Crystal & Symmetry & Theory & Result \\
\hline
Ba3Bi4 & Fdd2, no. 43 & r2SCAN+rVV10 & occupation n_5p per Ba atom 6.0; centre of gravity of the occupied Ba 5p states with respect to the top of the valence band -13.55 eV; occupation n_6s per Bi atom 1.8; centre of gravity of the occupied Bi 6s states with respect to the top of the valence band -10.06 eV; occupation n_6p per Bi atom 4.1; centre of gravity of the occupied Bi 6p states with respect to the top of the valence band -1.50 eV \\
YNi2Ga3 & P6/mmm & r²SCAN & occupation n_4d per Y atom 2.1; occupied Y 4d band center relative to the Fermi level -2.45 eV; occupation n_3d per Ni atom 8.9; occupied Ni 3d band center relative to the Fermi level -1.84 eV; occupation n_4s per Ga atom 1.0; occupied Ga 4s band center relative to the Fermi level -7.16 eV \\
Mg4Rh & Pbam, no. 55 & r²SCAN & occupation n_4d per Rh atom 9.1; occupied Rh 4d band center relative to the Fermi level -2.19 eV \\
RbTmO2 & R-3m, no. 166 & r²SCAN & occupation n_4p per Rb atom 5.9; centre of gravity of the occupied Rb 4p states with respect to the top of the valence band -10.05 eV; occupation n_5d per Tm atom 1.3; centre of gravity of the occupied Tm 5d states with respect to the top of the valence band -1.69 eV; occupation n_2p per O atom 5.1; centre of gravity of the occupied O 2p states with respect to the top of the valence band -1.13 eV \\
La3Pd2Ag4 & C2/m, no. 12 & r²SCAN & occupation n_4d per Ag atom 9.8; occupied Ag 4d band center relative to the Fermi level -5.13 eV \\
Rb2Mg3I8 & C2/m, no. 12 & r2SCAN+rVV10 & occupation n_4p per Rb atom 6.0; centre of gravity of the occupied Rb 4p states with respect to the top of the valence band -9.98 eV; occupation n_5p per I atom 5.7; centre of gravity of the occupied I 5p states with respect to the top of the valence band -1.32 eV \\
CrTiIrO6 & P42nm, no. 102 & r2SCAN+U & occupation n_2p per O atom 4.9; centre of gravity of the occupied O 2p states with respect to the top of the valence band -3.98 eV \\
Ba3V2S7 & P63, no. 173 & r2SCAN+rVV10 & occupation n_5p per Ba atom 6.0; centre of gravity of the occupied Ba 5p states with respect to the top of the valence band -12.86 eV; occupation n_3d per V atom 3.7; centre of gravity of the occupied V 3d states with respect to the top of the valence band -2.87 eV; occupation n_3p per S atom 5.0; centre of gravity of the occupied S 3p states with respect to the top of the valence band -2.90 eV \\
melilite-type Ba2ZnGe2O7 & - & r²SCAN & occupation n_4p per Ge atom 1.0; centre of gravity of the occupied Ge 4p states with respect to the top of the valence band -3.57 eV; occupation n_2p per O atom 5.2; centre of gravity of the occupied O 2p states with respect to the top of the valence band -1.92 eV \\
TiWC & P21/c, no. 14 & r²SCAN & occupation n_3d per Ti atom 2.8; occupied Ti 3d band center relative to the Fermi level -2.39 eV; occupation n_5d per W atom 4.8; occupied W 5d band center relative to the Fermi level -3.32 eV; occupation n_2p per C atom 3.3; occupied C 2p band center relative to the Fermi level -4.87 eV \\
orthorhombic SiS2 & Ibam & r2SCAN+rVV10 & occupation n_3p per Si atom 2.1; occupation n_3p per S atom 4.5; centre of gravity of the occupied S 3p states with respect to the top of the valence band -2.58 eV \\
Na2CeVF8 & P2/m, no. 10 & r2SCAN+U & occupation n_2p per F atom 5.6; centre of gravity of the occupied F 2p states with respect to the top of the valence band -5.34 eV \\
ordered Hg0.5Zn0.5Se & Pnma, no. 62 & r2SCAN+rVV10 & occupation n_5d per Hg atom 9.9; centre of gravity of the occupied Hg 5d states with respect to the top of the valence band -6.73 eV; occupation n_3d per Zn atom 10; centre of gravity of the occupied Zn 3d states with respect to the top of the valence band -6.78 eV; occupation n_4p per Se atom 5.0; centre of gravity of the occupied Se 4p states with respect to the top of the valence band -2.58 eV \\
BaAu6Ge3 & R3, no. 146 & r²SCAN & occupation n_5p per Ba atom 6.0; occupied Ba 5p band center relative to the Fermi level -13.79 eV; occupation n_5d per Au atom 9.7; occupied Au 5d band center relative to the Fermi level -4.78 eV; occupation n_4s per Ge atom 1.7; occupied Ge 4s band center relative to the Fermi level -8.64 eV \\
BaSi7P10 & P1, no. 1 & r²SCAN & occupation n_5p per Ba atom 6.0; centre of gravity of the occupied Ba 5p states with respect to the top of the valence band -13.07 eV; occupation n_3p per Si atom 2.5; occupation n_3p per P atom 3.8; centre of gravity of the occupied P 3p states with respect to the top of the valence band -3.20 eV \\
Y2NbPt4Ge3 & P-4m2, no. 115 & r²SCAN & occupation n_4d per Y atom 2.0; occupied Y 4d band center relative to the Fermi level -2.64 eV; occupation n_4d per Nb atom 4.3; occupied Nb 4d band center relative to the Fermi level -2.77 eV; occupation n_5d per Pt atom 8.9; occupied Pt 5d band center relative to the Fermi level -4.20 eV \\
Mn3Fe2SiC & Cmcm, no. 63 & r²SCAN & occupation n_3d per Mn atom 5.6; occupied Mn 3d band center relative to the Fermi level -2.91 eV; occupation n_3d per Fe atom 6.8; occupied Fe 3d band center relative to the Fermi level -2.54 eV; occupation n_3p per Si atom 3.3; occupied Si 3p band center relative to the Fermi level -4.45 eV \\
Ba4MgIr3O12 & R-3m & r²SCAN & occupation n_5p per Ba atom 5.9; occupied Ba 5p band center relative to the Fermi level -12.06 eV; occupation n_5d per Ir atom 6.5; occupied Ir 5d band center relative to the Fermi level -4.57 eV; occupation n_2p per O atom 5.0; occupied O 2p band center relative to the Fermi level -3.84 eV \\
Ba3MgU2O9 & P-3m1 & r2SCAN+U & occupation n_2p per O atom 4.9; centre of gravity of the occupied O 2p states with respect to the top of the valence band -2.88 eV \\
Y2CuGe4 & Amm2, no. 38 & r²SCAN & occupation n_4p per Ge atom 2.9; occupied Ge 4p band center relative to the Fermi level -3.24 eV \\
Ni2AuSn2Sb2 & R-3m, no. 166 & r²SCAN & occupation n_5p per Sn atom 2.6; occupied Sn 5p band center relative to the Fermi level -3.75 eV; occupation n_5s per Sb atom 1.7; occupied Sb 5s band center relative to the Fermi level -9.91 eV; occupation n_5p per Sb atom 3.3; occupied Sb 5p band center relative to the Fermi level -4.21 eV \\
CdC4N2H4Cl2 & C2/m, no. 12 & r2SCAN+rVV10 & occupation n_1s per H atom 0.7; centre of gravity of the occupied H 1s states with respect to the top of the valence band -5.94 eV; occupation n_3p per Cl atom 5.7; centre of gravity of the occupied Cl 3p states with respect to the top of the valence band -1.24 eV \\
Co3InGe2 & P6/mmm, no. 191 & r²SCAN & occupation n_3d per Co atom 7.9; occupied Co 3d band center relative to the Fermi level -2.08 eV; occupation n_5s per In atom 1.3; occupied In 5s band center relative to the Fermi level -5.87 eV; occupation n_5p per In atom 2.0; occupied In 5p band center relative to the Fermi level -3.46 eV \\
Sc2Zr3 & R-3m, no. 166 & r²SCAN & occupation n_3d per Sc atom 1.8; occupied Sc 3d band center relative to the Fermi level -1.00 eV; occupation n_4d per Zr atom 3.2; occupied Zr 4d band center relative to the Fermi level -1.30 eV \\
gamma-Zn3(PO4)2 & - & r²SCAN & occupation n_3d per Zn atom 9.9; centre of gravity of the occupied Zn 3d states with respect to the top of the valence band -4.02 eV; occupation n_3p per P atom 1.0; centre of gravity of the occupied P 3p states with respect to the top of the valence band -5.24 eV; occupation n_2p per O atom 5.2; centre of gravity of the occupied O 2p states with respect to the top of the valence band -3.10 eV \\
Ca3CuZn & C2/m & r²SCAN & occupation n_3d per Cu atom 9.9; occupied Cu 3d band center relative to the Fermi level -2.97 eV; occupation n_3d per Zn atom 10; occupied Zn 3d band center relative to the Fermi level -7.24 eV \\
SrY2RhO6 & P21/c & r²SCAN & occupation n_4d per Y atom 1.2; centre of gravity of the occupied Y 4d states with respect to the top of the valence band -3.49 eV; occupation n_4d per Rh atom 6.9; centre of gravity of the occupied Rh 4d states with respect to the top of the valence band -3.18 eV; occupation n_2p per O atom 5.0; centre of gravity of the occupied O 2p states with respect to the top of the valence band -3.01 eV \\
Na2MgHf2Te6 & C2/m & r2SCAN+rVV10 & occupation n_5d per Hf atom 2.7; occupation n_5s per Te atom 1.8; centre of gravity of the occupied Te 5s states with respect to the top of the valence band -10.88 eV; occupation n_5p per Te atom 4.8; centre of gravity of the occupied Te 5p states with respect to the top of the valence band -2.43 eV \\
V2MoRh & Cmcm, no. 63 & r²SCAN & occupation n_3d per V atom 3.8; occupied V 3d band center relative to the Fermi level -2.25 eV; occupation n_4d per Mo atom 5.4; occupied Mo 4d band center relative to the Fermi level -2.56 eV; occupation n_4d per Rh atom 8.2; occupied Rh 4d band center relative to the Fermi level -3.64 eV \\
PdPt2Sn4 & R-3m, no. 166 & r²SCAN & occupation n_4d per Pd atom 9.3; occupied Pd 4d band center relative to the Fermi level -3.35 eV; occupation n_5d per Pt atom 9.0; occupied Pt 5d band center relative to the Fermi level -3.93 eV; occupation n_5s per Sn atom 1.5; occupied Sn 5s band center relative to the Fermi level -7.53 eV \\
BaIr2B2 & Fddd & r²SCAN & occupation n_5p per Ba atom 5.9; occupied Ba 5p band center relative to the Fermi level -13.15 eV; occupation n_5d per Ir atom 7.9; occupied Ir 5d band center relative to the Fermi level -3.55 eV; occupation n_2p per B atom 2.6; occupied B 2p band center relative to the Fermi level -4.02 eV \\
C14H10Hg2S2 & P-1, no. 2 & r2SCAN+rVV10 & occupation n_3p per S atom 3.9; centre of gravity of the occupied S 3p states with respect to the top of the valence band -4.21 eV \\